Simulation summary

r2SCAN+rVV10 gives FeOCl-type INTi a net moment of 0.00 μB/atom. r2SCAN meta-GGA predicts that the (221) surface of V8N [C2/m] has a work function of 4.69 eV. r2SCAN meta-GGA predicts that GaGe3Ni2(221) surface [C222_1, No. 20] (spin polarization neglected) has a surface energy of 1.19 J/m2. r2SCAN+rVV10 predicts that In3KPt [I4mm, No. 107] has a bulk modulus of 45 GPa. GGA-PBEsol gives Ti3Ga2N [P4132] a net moment of 0.00 μB/atom. the study of a defect (r2SCAN+rVV10, against HSE06's band edges) predicts that an interstitial F atom (F_i) in Ga4Sb2SnTe [I-42m, No. 121] has a defect's formation energy in mid-gap, under the growth that favours it of 1.06 eV and an interstitial's formation energy in mid-gap, from its element of -2.87 eV. r2SCAN meta-GGA predicts that Ca2Ga3Si(111) surface [Pmm2, No. 25] has a surface energy of 0.88 J/m2. r2SCAN+rVV10 predicts that GeLiNO [Pca2_1, No. 29] has an energy of formation of -1.36 eV/atom. r2SCAN meta-GGA gives Cd24O32VZn7 [Cm, No. 8] a largest atomic moment of 0.73 μB, a magnetisation of 0.01 T, a size of the spin polarisation at Fermi level of 6 % and a lead of parallel spins over the best other order of 6 meV per magnetic atom. r2SCAN+rVV10 predicts that Sc2SrTe4(100) surface [Pnma, No. 62] has a surface energy of 0.53 J/m2. band alignment in G0W0 (on r2SCAN's bands) gives Mg3MoO6(11-20) surface [R-3, No. 148] (remark: edges about 0.5 eV higher on a face of like energy) an ionisation energy by G0W0 of 7.79 eV and an electron affinity by G0W0 at the most stable face of 3.45 eV. r2SCAN meta-GGA predicts that an interstitial Be atom (Be_i) in MnNi4 [I4/m, No. 87] has a binding energy of one added Be atom of -1.53 eV, a volume that one added Be atom takes up of 10.7 Å³ and a change of the cell's net moment with one Be atom added of -1.06 μB.